Simulation summary

Within GGA-PBEsol, trigonal ordered Cd$_{0.5}$Zn$_{0.5}$S$_{0.75}$Se$_{0.25}$ (space group P3m1) is found to have a calculated maximum gap around the Fermi energy of 1.114 eV and a calculated energy gap between occupied and unoccupied states of 1.114 eV.
Within r²SCAN, indium substituting for silicon (site 2 of 13) in triclinic GeSi$_{13}$ (space group P1) (substitution level 1/26) is found to have a calculated maximum gap around the Fermi energy of 0.389 eV and a calculated energy gap between occupied and unoccupied states of 0.000 eV.